First-principles data

Q: What does HSE03 give for V3Mn (space group Cmmm)?
A: The atomic volume is 12.3 Å³/atom.

Q: What does HSE give for RhCu (space group R-3m) (on the lattice of PtCu)?
A: The theoretical E_gap is 0.00 eV.